1. ScAl3 in Pm-3m, random distribution of W on the Al sublattice, concentration 8% on the aluminum sublattice, 5.8 per 100 sites overall, frozen ions, orientationally averaged: r2SCAN + Kubo-Greenwood on PBEsol geometries residual resistivity 122 μΩ cm, residual resistivity per defect concentration 21 μΩ cm per % of sites
2. Al2Cu in I4/mcm, random distribution of Ga on the Al sublattice, concentration 37% on the aluminum sublattice, 24.8 per 100 sites overall, frozen ions, orientationally averaged: LDA + Kubo-Greenwood on PBEsol geometries (remark: may be somewhat high, as the method gives the perfect crystal a resistivity too) residual resistivity 3.9 μΩ cm, residual resistivity per defect concentration 0.16 μΩ cm per % of sites
3. TiSi2 in Fddd, randomly placed Co atoms on Ti sites, 11.9 per 100 lattice sites, or 36% of the Ti sites, atoms at rest, averaged over directions: PBEsol + Kubo-Greenwood residual resistivity 222 μΩ cm, residual resistivity per defect concentration 19 μΩ cm per % of sites
4. AlNi in Pm-3m, random distribution of V on the Al sublattice, 2.8 per 100 lattice sites, i.e. 6% of the Al sublattice, ferromagnetic initialization, static lattice, directionally averaged, two-current model: PBEsol + Kubo-Greenwood (remark: spin mixing could raise it) residual resistivity 38.1 μΩ cm, residual resistivity per defect concentration 13 μΩ cm per % of sites